Calculated properties

DFT (PBE) run on tetragonal AgScTe2 in P-4m2, pressurized to 1 GPa finished: unit cell dimension a = 4.601 Å, lattice constant c = 6.365 Å, ρ = 5.028 g/cm³, average nearest-neighbour interatomic distance = 2.796 Å, d_min(Ag–any atom) = 2.800 Å
SevenNet-l3i5 (machine-learned potential) run on trigonal CoNiTe2 in P-3m1, under uniaxial strain of -1% in the [0001] direction finished: lowest zone-center optical phonon frequency (negative if imaginary) = -28.54 cm⁻¹
GLLB-SC run on trigonal CdZn3S2Se2 in P3m1 finished: reciprocal of the direction-averaged inverse hole effective mass = 0.427 m0
MACE-MPA-0 (machine-learned potential) run on monoclinic Mg4SSe3 in Cc finished: enthalpy of formation = -1.30 eV per atom
DFT (PBEsol) run on cubic Li2CuBi in Fm-3m finished: density of states within about 0.2 eV of the Fermi energy = 0.336 states/eV per atom, average Fermi velocity = 7.417 10⁵ m/s
MACE-MPA-0 (machine-learned potential) run on tetragonal TaTiO4 in P-42_1m finished: G_Hill = 76.89 GPa, Hill-averaged Young's modulus = 203.7 GPa, single-crystal elastic constant C11 = 245.3 GPa, single-crystal elastic constant C12 = 180.5 GPa, single-crystal elastic constant C13 = 145.4 GPa, single-crystal elastic constant C33 = 313.7 GPa
PET-OMAD-S (machine-learned potential) run on trigonal SnSi7C8 in P3m1, biaxial ε∥ = +0.8%, (0001) plane finished: volume = 11.2 Å3/atom
DFT (r2SCAN) run on tetragonal Zn5S4Se in I-4m2 finished: volume = 20.1 Å3/atom